Calculated properties

When Tl<sub>2</sub>AgI<sub>3</sub> (thallium silver iodide) [R-3] is calculated with r2SCAN+rVV10, the elastic stiffness C15 is 1.3 GPa.
We ran r2SCAN+rVV10 on C13H15AlN2 [P-1] and found that its elastic stiffness C24 is -2.6 GPa, its elastic stiffness C25 is 1.1 GPa, its elastic stiffness C26 is 0.7 GPa, its elastic stiffness C34 is 4.6 GPa, its elastic stiffness C35 is -1.2 GPa and its elastic stiffness C36 is 2.6 GPa.
When BaAlTaO5 [C2/c] is calculated with DFT (r2SCAN) (remark: elastically unstable), the elastic stiffness C44 is -17.3 GPa, the elastic stiffness C55 is 101 GPa, the elastic stiffness C66 is 60.6 GPa, the elastic stiffness C15 is 67.9 GPa, the elastic stiffness C25 is 12.1 GPa and the elastic stiffness C35 is -25.7 GPa.
When NaNd<sub>2</sub>OsO<sub>6</sub> (sodium neodymium osmium oxide) [P2<sub>1</sub>/c] is calculated with DFT (r2SCAN), the elastic stiffness C11 is 195 GPa, the elastic stiffness C12 is 104 GPa, the elastic stiffness C13 is 75.2 GPa, the elastic stiffness C22 is 210 GPa, the elastic stiffness C23 is 91.9 GPa and the elastic stiffness C33 is 189 GPa.